Calculated properties

Zn2SnO4 (100) [spinel (110)] covered by RbLaS2 (10-14) was studied in r²SCAN+rVV10, where its work of separation per unit area equals 1.37 J/m2, its shortest film–substrate distance equals 2.18 angstrom and its interface dipole barrier equals -0.183 eV.
Within r²SCAN, GeSi3O8 in C2 is found to have a cell volume per atom of 14.3 Å³ per atom.
hexagonal MoSe$_{2}$ (0001) deposited on trigonal CaI$_{2}$ (0001) was studied in r²SCAN+rVV10, where its work of separation per unit area equals 0.204 J/m2, its shortest film–substrate distance equals 3.80 angstrom and its interface dipole barrier equals 0.128 eV.
tetragonal Bi$_{2}$O$_{2}$Se (103) deposited on orthorhombic Sb$_{2}$Se$_{3}$ (101) was studied in r²SCAN+rVV10, where its work of separation per unit area equals 0.504 J/m2, its shortest film–substrate distance equals 2.68 angstrom and its interface dipole barrier equals -0.492 eV.
PbGe$_{15}$O$_{32}$ in No. 65 was studied in r²SCAN, where its formation energy per atom equals -1.73 eV per atom.
Within r²SCAN, Bi2GeO5 in Cmc21 is found to have a magnetic moment per atom of 0.00 μ_B/atom.
P63mc BeO(10-10) on Fm-3m KF(100) was studied in r²SCAN+rVV10 with HSE06 band edges, where its valence band offset of BeO with respect to KF equals 1.76 eV and its conduction band offset of BeO with respect to KF equals 2.96 eV.
a MAX-phase Ti$_{2}$AlN (10$\bar{1}$0)/cubic BAs (110) stack was studied in r²SCAN+rVV10 with HSE06 band edges (remark: this method failed a lab check: a barrier's change between two metals on one substrate), where its φ$_{Bn}$ equals 1.14 eV and its φ$_{Bp}$ equals 0.611 eV.
Within r²SCAN+rVV10, Ia-3 Gd2O3(110) on F-43m GaP(110) is found to have a work of separation per unit area of 1.59 J/m2, a shortest film–substrate distance of 1.90 angstrom and an interface dipole barrier of -2.87 eV.
trigonal HfTe$_{2}$ (0001) deposited on rhombohedral Ga$_{2}$O$_{3}$ (0001) was studied in r²SCAN+rVV10 (remark: this method failed a lab check: work of separation), where its work of separation per unit area equals 0.435 J/m2.
Ca$_{2}$BiScO$_{6}$ in No. 14 was studied in r²SCAN, where its shear modulus G equals 80 GPa and its E-modulus equals 204 GPa.
Within r²SCAN+rVV10, cubic LiCl (100) deposited on tetragonal BaTe$_{3}$ (001) is found to have a work of separation per unit area of 0.182 J/m2, a shortest film–substrate distance of 3.13 angstrom and an interface dipole barrier of 0.00623 eV.
Within r²SCAN+rVV10 with HSE06 band edges, Fm-3m CaF2(110) on Pnma SrTa2O6(100) is found to have a valence band offset of CaF$_{2}$ with respect to SrTa$_{2}$O$_{6}$ of -1.37 eV and a conduction band offset of CaF$_{2}$ with respect to SrTa$_{2}$O$_{6}$ of 3.32 eV.
R-3m RbTmO2(10-14) on Pnma CsPbBr3(010) was studied in r²SCAN+rVV10, where its work of separation per unit area equals 0.645 J/m2, its shortest film–substrate distance equals 2.24 angstrom and its interface dipole barrier equals -1.84 eV.
Within r²SCAN, D022 titanium trialuminide in No. 139 is found to have a formation energy per atom of -0.43 eV per atom. Experimentally, it has a formation enthalpy of -0.37622 eV/atom (from fcc Al and alpha-Ti).
Fm-3m LiCl(100) on P4/nmm Ba2OTe(001) was studied in r²SCAN+rVV10 with HSE06 band edges, where its valence band offset of LiCl with respect to Ba$_{2}$OTe equals -2.73 eV and its conduction band offset of LiCl with respect to Ba$_{2}$OTe equals 2.75 eV.